Relaxed structures from a DFT study of these cases:
- an O vacancy with added F near the interface of HfO2/SiO2 on Si(001) (model 2)
- an O vacancy near the interface of HfO2/SiO2 on Si(001) (model 2)

They can include metastable forms and reference structures, such as a clean host or a free molecule. Learned potentials proposed many of the starting structures, and made any amorphous part.

A periodic cell (FH4Hf33O129Si122, net moment 1 μB), relaxed in r2SCAN:
289
Lattice="10.8885 0 0 0 10.8885 0 -0.2638 -0.329 39.0348" pbc="T T T"
O 7.972 8.022 0.185
O 2.771 8.104 0.237
O 2.685 2.61 0.34
Si 9.046 9.21 0.547
Si 7.378 1.663 0.624
Si 1.681 6.928 0.575
Si 1.592 1.462 0.73
Si 8.996 3.476 0.707
Si 6.856 6.916 0.66
Si 3.869 9.228 0.726
Si 3.766 3.748 0.789
Si 10.806 8.061 1.719
Si 5.489 2.564 1.843
Si 8.05 5.278 1.894
Si 10.794 2.576 1.952
Si 2.696 10.767 2.029
Si 8.123 10.8 2.031
Si 2.646 5.353 2.058
Si 5.393 8.074 2.069
Si 9.487 6.682 3.186
Si 4.117 1.248 3.302
Si 1.234 3.988 3.335
Si 6.72 3.96 3.314
Si 1.244 9.38 3.253
Si 9.544 1.194 3.385
Si 4.048 6.673 3.396
Si 6.725 9.478 3.388
Si 2.693 2.623 4.628
Si 8.144 8.052 4.62
Si 8.125 2.603 4.658
Si 5.396 5.3 4.724
Si 10.792 5.365 4.667
Si 2.632 8.055 4.656
Si -0.017 10.724 4.722
Si 5.378 10.802 4.754
Si 1.359 1.242 6.017
Si 9.462 3.984 6.03
Si 1.292 6.697 6.032
Si 6.78 6.696 6.016
Si 3.991 9.411 6.045
Si 6.77 1.272 6.061
Si 4.019 3.96 6.066
Si 9.476 9.389 6.055
Si -0.027 2.614 7.355
Si 5.415 2.624 7.424
Si 2.657 5.346 7.4
Si 8.123 5.348 7.4
Si -0.045 8.044 7.417
Si 5.388 8.046 7.372
Si 2.674 10.782 7.422
Si 8.114 10.777 7.404
Si 9.491 1.272 8.734
Si 4.058 1.244 8.762
Si 1.307 3.973 8.751
Si 6.782 4.001 8.78
Si 4.029 6.704 8.766
Si 9.476 6.698 8.777
Si 1.303 9.42 8.778
Si 6.745 9.399 8.751
Si 2.698 2.62 10.088
Si 8.181 2.656 10.134
Si -0.065 5.322 10.12
Si 5.409 5.356 10.122
Si 2.68 8.078 10.149
Si 8.111 8.062 10.135
Si 5.408 10.765 10.118
Si 10.794 10.771 10.103
Si 6.816 1.244 11.419
Si 1.295 1.253 11.384
Si 4.081 3.959 11.458
Si 1.275 6.694 11.462
Si 6.766 6.7 11.512
Si 4.054 9.442 11.526
Si 9.43 9.447 11.521
Si 9.518 4.012 11.581
Si 2.61 -0.054 12.784
Si 0.074 2.607 12.842
Si 5.478 2.559 12.784
Si 2.7 5.344 12.751
Si 10.771 8.039 12.839
Si 8.098 -0.029 12.912
Si 5.464 8.105 12.886
Si 8.088 5.351 12.952
Si 3.999 1.306 14.121
Si 4.052 6.684 14.108
Si 1.274 9.423 14.118
Si 9.568 1.327 14.227
Si 1.501 3.928 14.194
Si 6.762 3.873 14.279
Si 9.364 6.807 14.329
Si 6.692 9.559 14.349
Si 10.692 5.109 15.177
Si 5.001 4.967 15.358
Si 2.792 8.179 15.376
Si 3.445 3.181 15.463
Si 10.685 10.598 15.501
Si 4.86 10.56 15.574
Si 8.273 2.644 15.687
Si 8.306 8.533 15.714
O 3.856 9.305 15.934
O 9.542 9.547 16.072
F 8.989 3.821 16.549
O 2.03 7.414 16.603
H 0.476 0.294 16.69
O 0.331 5.301 16.704
H 5.314 5.326 16.772
O 7.872 1.636 16.91
O 5.001 0.416 17.027
O 3.796 2.762 17.043
O 7.566 8.314 17.178
Si 1.122 6.433 17.501
Si 4.603 1.693 17.954
O -0.026 7.328 18.201
Si 7.526 1.365 18.483
O 2.073 5.591 18.519
Si 7.521 9.018 18.645
O 7.466 10.628 18.627
O 6.035 2.04 18.677
O 3.766 7.452 19.076
O 3.524 1.474 19.173
O 4.186 9.96 19.426
O 8.623 1.974 19.517
O 6.261 8.401 19.491
O 8.831 8.518 19.466
Si 10.303 7.843 19.614
Si 3.005 6.16 19.698
Si 4.696 8.505 19.882
O 4.154 5.176 20.227
Si 3.6 0.305 20.26
O 0.527 8.732 20.308
O 10.437 3.755 20.562
O 9.936 6.532 20.565
Si 9.612 2.35 20.791
O 6.761 5.735 20.79
O 1.962 6.512 20.918
O 2.188 -0.172 20.952
O 10.693 1.102 20.992
Si 5.371 5.086 21.291
O 4.205 8.327 21.436
O 4.53 0.67 21.515
O 5.49 3.531 21.675
Hf 8.234 6.662 21.704
Hf 1.91 8.466 21.737
O 6.939 10.426 21.72
Hf 0.222 5.194 21.821
Si 0.978 0.502 21.922
O 8.736 2.411 22.167
O 9.082 8.604 22.24
Si 5.656 0.187 22.527
O 6.795 7.921 22.643
Si 7.678 9.321 22.668
O 0.638 9.98 22.701
O 9.174 5.398 22.819
O 5.036 5.736 22.799
O 1.634 1.545 22.921
O 0.537 7.324 22.988
O -0.023 3.666 23.061
O 2.018 4.985 23.136
O 6.067 1.458 23.461
O 2.885 8.166 23.542
Hf 5.375 3.484 23.617
Hf 4.89 7.69 23.632
O 5.355 9.951 23.69
Hf 9.091 3.295 23.911
Hf 10.34 8.835 24.05
Hf 1.603 3.155 24.124
O 8.11 10.029 24.061
O 3.661 2.738 24.314
O 7.172 3.954 24.262
Hf 1.928 6.528 24.479
O 8.919 7.698 24.989
Hf 6.673 0.345 25.227
O -0.139 2.382 25.212
O 3.79 6.508 25.182
O 8.25 1.827 25.261
O 0.612 5.196 25.349
O 6.121 7.474 25.289
O 0.057 10.231 25.426
O 0.632 7.802 25.632
O 5.193 4.314 25.856
O 9.071 4.449 25.913
O 2.039 3.328 26.142
Hf 9.938 6.307 26.126
O 5.817 1.899 26.151
Hf 9.791 0.806 26.287
Hf 3.897 2.66 26.426
Hf 7.152 3.558 26.388
O 5.701 9.981 26.444
Hf 7.463 8.517 26.467
O 8.201 10.443 26.54
Hf 5.146 6.231 26.751
Hf 0.213 3.682 27.022
O 3.298 0.867 27.198
Hf 1.199 9.418 27.156
O 3.079 8.704 27.278
O 6.831 5.196 27.519
O 8.933 7.514 27.493
O 9.713 2.302 27.681
O 0.04 0.025 27.887
O -0.18 5.528 27.866
O 6.222 7.723 27.857
Hf 4.496 10.051 28.139
O 3.8 6.09 28.235
O 7.23 2.762 28.297
O 3.841 3.365 28.332
O 1.103 2.665 28.515
O 0.736 8.028 28.5
O 6.446 10.047 29.09
Hf 2.823 1.706 29.152
Hf 2.713 7.599 29.239
O 2.347 10.19 29.186
Hf 9.907 7.103 29.297
O 4.626 0.807 29.375
Hf 10.473 1.35 29.444
Hf 7.153 4.46 29.515
O 8.595 0.697 29.611
Hf 6.598 1.236 29.558
O 8.86 5.414 29.738
O 4.408 8.546 29.659
Hf 6.362 8.061 29.911
Hf 4.093 4.648 29.995
O 5.891 5.966 29.985
O 8.504 8.362 30.093
O 5.654 3.142 30.26
O 1.418 1.218 30.516
O 2.681 5.941 30.502
O 2.889 3.155 30.813
O 10.479 10.4 30.789
O 10.453 2.824 31.031
O -0.174 6.421 30.998
O 1.847 8.187 31.046
Hf 1.613 10.156 31.18
Hf 8.501 10.266 31.234
O 7.835 3.785 31.369
O 7.016 1.075 31.495
Hf 9.684 4.696 31.563
O 6.744 9.18 31.673
Hf 1.349 2.686 32.021
O 3.363 10.386 32.045
O 4.923 4.679 32.136
Hf 1.546 6.503 32.236
Hf 6.145 2.835 32.318
O 0.793 4.56 32.474
O 5.403 7.37 32.553
O 1.104 0.704 32.919
O 4.718 1.569 32.907
Si 4.744 5.969 33.134
Si 6.172 8.697 33.122
O 8.84 10.324 33.206
Si 4.181 0.106 33.287
O 9.005 5.379 33.27
O 3.183 6.237 33.341
O 0.583 7.608 33.565
O 5.265 9.872 33.758
O 6.586 3.316 34.175
O 7.396 8.409 34.154
Si 1.659 0.904 34.428
O 1.592 2.604 34.372
O 5.616 5.75 34.467
O 3.143 0.319 34.556
Si 8.542 9.523 34.582
Si 9.255 5.149 34.838
O 10.204 3.818 34.989
Si 0.046 7.65 35.073
Si 6.415 4.542 35.191
O 9.913 8.904 35.208
Si 0.817 3.573 35.514
O 10.054 6.365 35.507
O 0.753 0.397 35.651
O 1.651 4.91 35.743
O 7.89 4.989 35.678
O 7.903 10.395 35.811
O 1.347 7.556 36.077
O 5.512 4.269 36.503
Si 1.954 6.185 36.72
O 0.75 2.679 36.858
O 3.573 6.204 36.898
Si 0.234 1.145 37.003
O 9.521 1.107 37.082
Si 8.354 -0.004 37.282
Si 4.707 5.215 37.532
O 7.129 0.697 38.108
O 1.183 5.91 38.138
O 9.008 9.671 38.162
O 0.854 0.482 38.333
H 9.114 3.536 38.358
O 5.777 6.098 38.37
O 3.945 4.158 38.464
H 4.237 9.497 38.556

A periodic cell (FH4Hf33O129Si122, charge +1), relaxed in r2SCAN:
289
Lattice="10.8885 0 0 0 10.8885 0 -0.2638 -0.329 39.0348" pbc="T T T"
O 7.949 7.985 0.19
O 2.74 8.069 0.248
O 2.661 2.575 0.345
Si 9.02 9.177 0.54
Si 7.351 1.628 0.618
Si 1.65 6.89 0.571
Si 1.568 1.423 0.719
Si 8.968 3.44 0.701
Si 6.834 6.88 0.661
Si 3.843 9.191 0.72
Si 3.742 3.713 0.78
Si 10.775 8.022 1.714
Si 5.46 2.524 1.837
Si 10.765 2.534 1.942
Si 8.023 5.237 1.893
Si 2.667 10.728 2.022
Si 8.09 10.761 2.026
Si 2.615 5.314 2.052
Si 5.364 8.034 2.065
Si 9.459 6.639 3.182
Si 1.214 9.338 3.244
Si 4.088 1.206 3.295
Si 1.202 3.944 3.326
Si 6.69 3.918 3.307
Si 9.513 1.151 3.374
Si 4.017 6.632 3.387
Si 6.695 9.437 3.383
Si 2.658 2.577 4.617
Si 8.092 2.555 4.648
Si 2.599 8.011 4.647
Si 8.11 8.005 4.611
Si 5.361 5.254 4.713
Si 10.757 5.316 4.664
Si 10.838 10.679 4.709
Si 5.343 10.757 4.748
Si 1.322 1.194 6.004
Si 9.424 3.93 6.025
Si 6.744 6.648 6.004
Si 1.26 6.651 6.022
Si 9.443 9.341 6.041
Si 3.956 9.364 6.038
Si 6.736 1.225 6.052
Si 3.982 3.914 6.053
Si 10.825 2.558 7.347
Si 5.373 2.575 7.409
Si 2.623 5.298 7.389
Si 8.075 5.292 7.389
Si 5.351 7.993 7.362
Si 10.806 7.995 7.403
Si 2.631 10.733 7.41
Si 8.079 10.724 7.389
Si 4.015 1.196 8.744
Si 9.455 1.21 8.725
Si 1.272 3.923 8.736
Si 6.71 9.348 8.734
Si 6.727 3.951 8.774
Si 9.437 6.64 8.752
Si 3.991 6.653 8.76
Si 1.265 9.366 8.768
Si 2.66 2.575 10.077
Si 8.132 2.596 10.107
Si 5.353 5.3 10.133
Si 10.787 5.272 10.097
Si 2.64 8.024 10.141
Si 8.074 7.995 10.108
Si 5.36 10.709 10.09
Si 10.755 10.705 10.103
Si 1.266 1.197 11.365
Si 6.764 1.187 11.386
Si 4.017 3.909 11.482
Si 9.471 3.956 11.538
Si 1.232 6.636 11.451
Si 6.723 6.658 11.499
Si 4.018 9.39 11.509
Si 9.395 9.351 11.508
Si 2.586 -0.1 12.768
Si 0.013 2.544 12.796
Si 5.437 2.497 12.767
Si 2.616 5.295 12.784
Si 8.023 10.75 12.843
Si 8.058 5.304 12.912
Si 10.752 7.968 12.855
Si 5.417 8.051 12.879
Si 9.516 1.179 14.11
Si 3.965 1.259 14.111
Si 4.001 6.647 14.113
Si 1.264 9.379 14.108
Si 1.403 3.838 14.217
Si 6.703 3.859 14.235
Si 9.313 6.736 14.348
Si 6.653 9.499 14.337
Si 10.654 5.066 15.293
Si 4.949 4.928 15.355
Si 2.791 8.178 15.393
Si 8.269 2.57 15.492
Si 3.405 3.127 15.457
Si 10.661 10.548 15.469
Si 4.858 10.548 15.576
Si 8.265 8.497 15.724
F 9.441 3.871 15.889
O 3.855 9.301 15.943
O 9.526 9.492 16.031
H 0.411 0.309 16.645
O 2.024 7.451 16.629
O 0.396 5.329 16.737
H 5.274 5.267 16.769
O 5.048 0.424 17.008
O 8.079 1.961 16.968
O 3.794 2.73 17.02
O 7.545 8.336 17.192
Si 1.159 6.475 17.568
Si 4.641 1.699 17.947
O -0.021 7.33 18.241
O 7.554 -0.155 18.478
Si 7.606 1.478 18.478
O 2.134 5.633 18.545
O 6.089 2.097 18.602
Si 7.565 9.117 18.633
O 3.866 7.462 19.08
O 3.587 1.513 19.18
O 8.9 8.657 19.416
O 4.163 9.991 19.41
O 6.31 8.548 19.507
O 8.655 2.043 19.56
Si 10.321 7.907 19.648
Si 3.067 6.204 19.734
Si 4.734 8.564 19.892
Si 3.622 0.341 20.273
O 4.191 5.198 20.262
O 0.576 8.778 20.306
O 10.455 3.836 20.574
O 9.925 6.607 20.596
Si 9.651 2.429 20.839
O 6.794 5.8 20.81
O 2.008 6.575 20.927
O 2.209 -0.107 20.965
O 10.728 1.178 21.021
Si 5.415 5.133 21.325
O 4.239 8.391 21.44
O 4.574 0.694 21.511
O 5.547 3.579 21.704
O 6.976 10.469 21.712
Hf 8.257 6.693 21.783
Hf 1.94 8.522 21.766
Hf 0.255 5.256 21.865
Si 1.006 0.56 21.952
O 8.757 2.479 22.195
O 9.113 8.639 22.227
Si 5.699 0.226 22.532
O 6.832 7.979 22.679
Si 7.725 9.376 22.667
O 0.659 10.029 22.709
O 5.076 5.794 22.822
O 9.229 5.442 22.884
O 1.673 1.585 22.957
O 0.568 7.377 22.997
O 0.018 3.69 23.055
O 2.04 5.045 23.147
O 6.11 1.497 23.46
Hf 5.418 3.503 23.647
O 2.923 8.216 23.559
Hf 4.928 7.731 23.666
O 5.41 9.997 23.704
Hf 9.138 3.346 23.95
O 8.193 10.105 24.035
Hf 1.638 3.208 24.146
Hf 10.358 8.893 24.078
O 3.687 2.779 24.324
O 7.211 3.999 24.283
Hf 1.955 6.583 24.504
O 8.94 7.751 25.007
Hf 6.715 0.375 25.234
O -0.108 2.429 25.228
O 3.818 6.546 25.197
O 8.282 1.867 25.277
O 6.151 7.504 25.317
O 0.636 5.235 25.352
O 0.099 10.278 25.443
O 0.651 7.845 25.643
O 5.219 4.34 25.87
O 9.1 4.489 25.936
O 5.841 1.931 26.132
Hf 9.963 6.35 26.141
O 2.07 3.375 26.16
Hf 9.82 0.845 26.301
Hf 3.919 2.676 26.441
Hf 7.178 3.59 26.407
Hf 7.472 8.546 26.515
O 5.736 10.014 26.456
O 8.234 10.466 26.535
Hf 5.162 6.25 26.774
Hf 0.24 3.721 27.044
O 3.312 0.88 27.196
Hf 1.234 9.465 27.191
O 3.105 8.711 27.295
O 6.853 5.223 27.539
O 8.943 7.531 27.515
O 9.732 2.342 27.694
O 0.053 0.062 27.904
O -0.147 5.569 27.877
O 6.215 7.748 27.886
O 3.812 6.093 28.248
Hf 4.523 10.054 28.152
O 7.238 2.779 28.305
O 3.863 3.368 28.345
O 1.123 2.692 28.528
O 0.75 8.061 28.514
O 6.466 10.054 29.106
Hf 2.833 1.709 29.158
Hf 2.725 7.601 29.25
O 2.355 10.22 29.178
Hf 9.922 7.122 29.318
O 4.64 0.814 29.376
Hf 10.479 1.379 29.458
Hf 7.169 4.473 29.533
O 8.606 0.713 29.615
Hf 6.611 1.249 29.567
O 8.882 5.423 29.747
O 4.411 8.56 29.682
Hf 4.104 4.649 30.011
O 5.9 5.972 30.002
Hf 6.36 8.064 29.95
O 8.505 8.366 30.116
O 5.669 3.148 30.273
O 1.423 1.231 30.522
O 2.69 5.946 30.513
O 2.904 3.156 30.826
O 10.485 10.411 30.792
O 10.462 2.84 31.046
O -0.166 6.439 31.019
O 1.859 8.2 31.053
Hf 1.617 10.169 31.184
Hf 8.508 10.275 31.237
O 7.847 3.799 31.383
O 7.031 1.086 31.504
Hf 9.694 4.712 31.581
O 6.74 9.206 31.687
Hf 1.359 2.696 32.031
O 3.369 10.406 32.046
O 4.928 4.68 32.148
Hf 1.559 6.516 32.248
Hf 6.156 2.835 32.33
O 0.807 4.571 32.487
O 5.425 7.368 32.539
O 1.102 0.703 32.916
O 4.738 1.567 32.935
Si 4.756 5.975 33.138
Si 6.173 8.701 33.13
O 8.852 10.32 33.211
Si 4.184 0.107 33.299
O 9.007 5.39 33.288
O 3.198 6.257 33.351
O 0.59 7.609 33.583
O 5.25 9.857 33.775
O 6.605 3.326 34.18
O 7.4 8.405 34.156
Si 1.651 0.895 34.427
O 1.58 2.595 34.378
O 5.623 5.761 34.476
O 3.135 0.316 34.562
Si 8.546 9.516 34.581
Si 9.251 5.151 34.854
O 10.191 3.812 35.002
Si 0.046 7.647 35.086
Si 6.418 4.548 35.195
O 9.91 8.899 35.223
Si 0.804 3.56 35.519
O 10.06 6.36 35.526
O 0.733 0.385 35.642
O 1.645 4.894 35.745
O 7.888 4.998 35.7
O 7.895 10.387 35.808
O 1.345 7.549 36.097
O 5.5 4.255 36.495
Si 1.939 6.168 36.722
O 0.735 2.661 36.864
O 3.556 6.184 36.917
Si 0.219 1.126 36.996
O 9.507 1.088 37.101
Si 8.339 -0.025 37.28
Si 4.689 5.185 37.528
O 7.108 0.667 38.108
O 1.159 5.877 38.137
O 8.984 9.644 38.164
O 0.842 0.449 38.322
H 9.084 3.507 38.355
O 5.755 6.06 38.379
O 3.932 4.119 38.458
H 4.211 9.458 38.551

A periodic cell (FH4Hf33O129Si122, charge +1), relaxed in r2SCAN:
289
Lattice="10.8885 0 0 0 10.8885 0 -0.2638 -0.329 39.0348" pbc="T T T"
O 7.945 7.974 0.187
O 2.735 8.051 0.248
O 2.658 2.56 0.341
Si 9.016 9.165 0.532
Si 7.347 1.613 0.612
Si 1.645 6.873 0.564
Si 1.566 1.406 0.706
Si 8.967 3.425 0.691
Si 6.832 6.866 0.652
Si 3.842 9.173 0.709
Si 3.738 3.7 0.77
Si 10.769 8.003 1.71
Si 5.455 2.505 1.831
Si 10.762 2.516 1.934
Si 8.02 5.22 1.884
Si 2.607 5.295 2.048
Si 2.665 10.709 2.012
Si 8.084 10.745 2.025
Si 5.361 8.017 2.06
Si 9.453 6.618 3.174
Si 1.212 9.319 3.231
Si 4.083 1.185 3.285
Si 1.198 3.922 3.32
Si 6.686 3.9 3.295
Si 9.511 1.133 3.367
Si 4.014 6.611 3.377
Si 6.691 9.416 3.377
Si 8.085 2.538 4.64
Si 2.651 2.551 4.614
Si 2.593 7.989 4.638
Si 8.104 7.979 4.609
Si 5.356 5.23 4.703
Si 10.748 5.292 4.661
Si 5.336 10.736 4.744
Si 10.835 10.653 4.7
Si 1.315 1.164 5.997
Si 6.733 1.205 6.039
Si 3.98 3.889 6.041
Si 9.412 3.909 6.023
Si 1.252 6.63 6.01
Si 6.737 6.62 5.997
Si 3.946 9.341 6.03
Si 9.441 9.315 6.031
Si 10.807 2.519 7.34
Si 5.369 2.55 7.403
Si 2.613 5.268 7.374
Si 8.065 5.271 7.397
Si 5.341 7.964 7.354
Si 10.803 7.97 7.402
Si 2.621 10.7 7.413
Si 8.077 10.701 7.375
Si 4.014 1.166 8.732
Si 9.444 1.171 8.73
Si 1.255 3.892 8.705
Si 3.971 6.626 8.746
Si 6.705 9.323 8.706
Si 6.719 3.919 8.775
Si 9.435 6.621 8.755
Si 1.25 9.339 8.776
Si 2.633 2.533 10.047
Si 8.127 2.565 10.115
Si 10.782 5.227 10.084
Si 5.33 5.268 10.129
Si 2.623 7.987 10.146
Si 8.071 7.996 10.102
Si 5.369 10.675 10.074
Si 10.734 10.667 10.132
Si 6.761 1.149 11.384
Si 1.252 1.176 11.363
Si 3.945 3.895 11.447
Si 1.207 6.593 11.444
Si 9.489 3.904 11.538
Si 6.705 6.649 11.453
Si 4.02 9.362 11.482
Si 9.363 9.336 11.564
Si 5.367 2.436 12.716
Si 2.583 10.751 12.744
Si 0.042 2.514 12.843
Si 2.567 5.25 12.809
Si 8.071 5.297 12.861
Si 10.693 7.86 12.873
Si 5.423 8.034 12.864
Si 8.009 10.773 12.931
Si 6.563 3.945 13.977
Si 1.268 9.278 14.008
Si 3.927 1.223 14.123
Si 4.011 6.609 14.056
Si 9.54 1.203 14.196
Si 1.333 3.877 14.31
Si 9.294 6.595 14.415
Si 6.625 9.465 14.358
Si 4.943 4.877 15.328
Si 2.772 8.104 15.365
Si 10.706 10.414 15.42
Si 3.362 3.104 15.461
Si 10.389 4.785 15.514
Si 4.816 10.498 15.593
Si 8.243 8.414 15.705
O 3.796 9.249 15.943
O 9.534 9.387 15.937
Si 9.39 2.631 16.093
O 1.961 7.294 16.507
H 0.521 0.019 16.624
H 5.352 5.27 16.703
F 10.73 2.286 16.929
O 0.208 5.268 16.899
O 5.002 0.375 17.021
O 3.801 2.711 17.009
O 8.176 2.175 17.069
O 7.55 8.338 17.193
Si 1.097 6.42 17.558
Si 4.647 1.683 17.939
O 0.04 7.421 18.24
O 7.616 -0.114 18.405
Si 7.649 1.53 18.485
O 2.13 5.64 18.534
O 6.101 2.077 18.57
Si 7.584 9.162 18.61
O 3.889 7.468 19.061
O 3.602 1.53 19.186
O 8.904 8.683 19.414
O 4.121 9.995 19.413
O 6.314 8.624 19.488
Si 10.34 7.954 19.644
O 8.629 2.039 19.655
Si 3.064 6.224 19.715
Si 4.739 8.583 19.879
Si 3.626 0.361 20.278
O 4.179 5.215 20.267
O 0.569 8.833 20.337
O 10.45 3.85 20.603
O 9.944 6.638 20.575
O 6.784 5.845 20.789
Si 9.656 2.438 20.884
O 2.008 6.612 20.908
O 2.223 -0.076 20.996
O 10.74 1.196 21.056
Si 5.417 5.159 21.313
O 4.256 8.396 21.432
O 4.599 0.708 21.502
O 5.572 3.607 21.694
O 7.003 10.503 21.722
Hf 8.266 6.728 21.75
Hf 1.952 8.547 21.765
Hf 0.258 5.287 21.862
Si 1.02 0.585 21.982
O 8.777 2.485 22.25
O 9.128 8.664 22.235
Si 5.718 0.254 22.534
O 6.844 8.003 22.67
Si 7.738 9.4 22.674
O 0.68 10.053 22.739
O 5.089 5.807 22.821
O 9.222 5.48 22.863
O 1.68 1.617 22.985
O 0.58 7.401 23
O 0.023 3.743 23.081
O 2.052 5.077 23.144
O 6.112 1.526 23.47
Hf 5.43 3.544 23.638
O 2.941 8.238 23.557
Hf 4.942 7.752 23.658
O 5.427 10.02 23.702
Hf 9.149 3.382 23.976
Hf 10.37 8.914 24.082
O 8.2 10.118 24.05
Hf 1.647 3.247 24.157
O 3.701 2.824 24.327
O 7.217 4.026 24.299
Hf 1.968 6.609 24.502
O 8.953 7.77 25.019
Hf 6.722 0.399 25.239
O -0.103 2.457 25.241
O 3.831 6.565 25.194
O 8.287 1.894 25.295
O 6.163 7.524 25.313
O 0.655 5.259 25.364
O 0.104 10.299 25.455
O 0.665 7.869 25.647
O 5.227 4.36 25.882
O 9.11 4.519 25.954
O 5.85 1.945 26.157
O 2.076 3.389 26.172
Hf 9.981 6.377 26.152
Hf 9.826 0.867 26.308
Hf 3.93 2.697 26.439
Hf 7.182 3.609 26.418
Hf 7.487 8.566 26.508
O 5.743 10.031 26.455
O 8.241 10.489 26.545
Hf 5.171 6.272 26.773
Hf 0.249 3.743 27.054
O 3.316 0.898 27.198
Hf 1.243 9.487 27.195
O 3.114 8.728 27.296
O 8.951 7.55 27.523
O 6.857 5.243 27.55
O 9.74 2.363 27.704
O 0.063 0.084 27.912
O -0.133 5.593 27.89
O 6.226 7.769 27.881
Hf 4.532 10.073 28.148
O 7.251 2.8 28.317
O 3.87 3.386 28.348
O 3.822 6.112 28.251
O 1.129 2.717 28.539
O 0.758 8.082 28.518
O 6.475 10.074 29.107
Hf 2.84 1.728 29.156
O 2.362 10.232 29.179
Hf 9.934 7.138 29.322
Hf 2.735 7.62 29.25
O 4.647 0.832 29.377
Hf 10.485 1.398 29.462
Hf 7.176 4.493 29.54
O 8.612 0.73 29.623
Hf 6.617 1.266 29.568
O 4.421 8.579 29.681
O 8.891 5.438 29.753
Hf 6.37 8.082 29.94
Hf 4.111 4.667 30.011
O 5.907 5.993 30.009
O 8.515 8.384 30.119
O 5.674 3.166 30.276
O 1.431 1.247 30.521
O 2.697 5.963 30.516
O 2.911 3.174 30.828
O 10.492 10.423 30.796
O -0.162 6.454 31.029
O 10.469 2.855 31.052
O 1.866 8.213 31.058
Hf 1.624 10.183 31.18
Hf 8.514 10.283 31.233
O 7.852 3.814 31.39
O 7.029 1.098 31.507
Hf 9.699 4.725 31.587
O 6.744 9.211 31.688
Hf 1.368 2.71 32.03
O 3.375 10.418 32.048
O 4.933 4.695 32.154
Hf 1.565 6.528 32.248
Hf 6.159 2.847 32.328
O 0.812 4.583 32.493
O 5.412 7.383 32.559
O 1.107 0.713 32.912
O 4.734 1.586 32.941
Si 4.753 5.984 33.148
Si 6.173 8.713 33.13
O 8.859 10.324 33.211
Si 4.188 0.122 33.3
O 9.009 5.4 33.296
O 3.195 6.256 33.366
O 0.593 7.615 33.59
O 5.262 9.879 33.777
O 6.617 3.331 34.181
O 7.401 8.409 34.155
Si 1.653 0.899 34.421
O 1.58 2.599 34.381
O 5.622 5.764 34.487
O 3.137 0.323 34.566
Si 8.549 9.517 34.576
Si 9.251 5.156 34.86
O 10.186 3.813 35.01
Si 0.046 7.649 35.09
Si 6.422 4.55 35.195
O 9.909 8.899 35.229
Si 0.801 3.559 35.518
O 10.064 6.36 35.536
O 0.729 0.386 35.633
O 1.644 4.892 35.743
O 7.887 5.005 35.709
O 7.896 10.388 35.803
O 1.344 7.55 36.105
O 5.501 4.244 36.494
Si 1.936 6.164 36.717
O 0.733 2.658 36.865
O 3.553 6.178 36.919
Si 0.218 1.123 36.988
O 9.506 1.084 37.108
Si 8.34 -0.032 37.273
Si 4.686 5.175 37.52
O 7.104 0.654 38.105
O 1.155 5.863 38.132
O 8.982 9.636 38.161
O 0.843 0.436 38.31
H 9.082 3.492 38.346
O 5.75 6.051 38.374
O 3.93 4.109 38.455
H 4.209 9.435 38.537
